{"compound": "La2AgAuGa4", "space_group": "Amm2", "method": "r2SCAN meta-GGA", "mean Ag–neighbor distance (11 nearest neighbors) [Å]": 3.057}